Computed values

1. ScGaSeS2 (space group P-3m1), (0001) surface: HSE06, with the vacuum from r²SCAN+rVV10 ionisation energy by HSE06 7.92 eV, electron affinity by HSE06 5.84 eV
2. InOI(001) surface (space group Pmmn): HSE06, with the vacuum from r²SCAN+rVV10 ionisation energy by HSE06 6.37 eV, electron affinity by HSE06 at the most stable face 4.16 eV
3. Tl₂Cu₃AlSe₄(001) surface (space group P4₂/mcm): HSE06, with the vacuum from r²SCAN+rVV10 ionisation energy by HSE06 3.90 eV, electron affinity by HSE06 at the most stable face 2.55 eV
4. defect stannite HgGa₂S₄(100) surface: HSE06, with the vacuum from r²SCAN+rVV10 ionisation energy by HSE06 6.98 eV, electron affinity by HSE06 4.42 eV
5. Li₂PtCl₆(0001) surface (space group R-3): HSE06, with the vacuum from r²SCAN+rVV10 ionisation energy by HSE06 8.54 eV, electron affinity by HSE06 at the most stable face 4.97 eV
6. PbF4 (space group I4/mmm), (001) surface: HSE06, with the vacuum from r²SCAN+rVV10 ionisation energy by HSE06 12.16 eV, electron affinity by HSE06 8.48 eV
7. ordered Sn₀.₅Ge₀.₅S(100) surface (space group P2₁/m): HSE06, with the vacuum from r²SCAN+rVV10 ionisation energy by HSE06 4.41 eV, electron affinity by HSE06 3.31 eV
8. In₂GaAs₃(116) surface (space group I-4m2): HSE06, with the vacuum from r²SCAN+rVV10 ionisation energy by HSE06 5.14 eV, electron affinity by HSE06 at the most stable face 4.39 eV
9. Hg₂SO₄(102) surface (space group P2/c): HSE06, with the vacuum from r²SCAN+rVV10 ionisation energy by HSE06 7.37 eV, electron affinity by HSE06 at the most stable face 4.02 eV
10. ScGaCO(11-20) surface (space group R3m): HSE06, with the vacuum from r²SCAN+rVV10 ionisation energy by HSE06 3.90 eV, electron affinity by HSE06 at the most stable face 1.98 eV
11. ThOSe(001) surface (space group P4/nmm): HSE06, with the vacuum from r²SCAN+rVV10 ionisation energy by HSE06 6.44 eV, electron affinity by HSE06 4.87 eV
12. TlAlO₂(110) surface (space group Ima2): HSE06, with the vacuum from r²SCAN ionisation energy by HSE06 5.73 eV, electron affinity by HSE06 2.06 eV